Simulation summary

| compound | symmetry | system | functional | VBM depth below vacuum [eV] |
|---|---|---|---|---|
| (001) Mn2BaO3 surface | Immm | terminated by BaO over Mn, from the bulk band edges | DFT-HSE06 | 2.89 |